Calculated properties

Al2SeS (P63mc), sheet, 3 layers by PBE+D3(BJ) (remark: doubtful) -> electron affinity 4.22 eV
ferroelectric LiTaO3 (R3c), (11-20) surface, 7.8 Å film by DFT-PBEsol (remark: doubtful: it includes the strain energy of another functional's geometry) -> surface energy per unit area 1.45 J/m²
FeMnNi2 (I-4m2) by DFT (LDA) -> mean density of states in a window of roughly ±0.2 eV centred on EF 0.930 states/eV per atom, mean carrier speed at the Fermi energy 2.490 10⁵ m/s, spin polarisation of the electronic states near the Fermi level -26.26 %, max. atomic spin moment ms 3.029 μB
WMo3Se4Te4 (Imm2), neutral W-on-Mo antisite (next to 3 Se and 3 Te), 24-atom cell by rVV10 -> mean outward relaxation of the nearest neighbours around the defect 0.001 Å, maximum host-atom displacement Δr_max 0.014 Å